1. N2OSi2 [#36], B-B pair (B_Si–B_Si), charge -1, spin 1/2, about C1 symmetry, nucleus: Si with 1 O at 1.62 Å and 3 N at 1.71 to 1.79 Å, 1.79 Å from the atom with the most spin: DD-PBE0 on HSE06 geometries (remark: the isotropic part lacks core polarization) ²⁹Si isotropic hyperfine coupling constant 34.9 MHz, ²⁹Si anisotropic hyperfine parameter b (with A∥ = a + 2b) -0.59 MHz
2. 4H-CSi, Ca at the Si position (Ca_Si), 4H polytype, charge +1, spin 3/2, on the quasi-cubic site of Si, about Cs symmetry, nucleus: Si with 4 C at 1.86 to 1.89 Å, 1.86 Å from the atom with the most spin, mean of 6 alike: DD-PBE0 on HSE06 geometries (remark: a state with opposed spins is lower; the ground state is unsure; the isotropic part lacks core polarization) ²⁹Si isotropic hyperfine coupling constant 8.25 MHz, ²⁹Si anisotropic hyperfine parameter b (with A∥ = a + 2b) 0.14 MHz
3. diamond cubic Si [Fd-3m], As on Si's site next to S on Si's site, charge 0, spin 1/2, about Cs symmetry, nucleus: Si with 1 S at 2.30 Å and 3 Si at 2.33 to 2.35 Å, with the most spin, mean of 2 alike: DD-PBE0 on HSE06 geometries (remark: the cell is far too small for this state; the isotropic part lacks core polarization) ²⁹Si isotropic hyperfine coupling constant -29.2 MHz, ²⁹Si anisotropic hyperfine parameter b (with A∥ = a + 2b) -9.18 MHz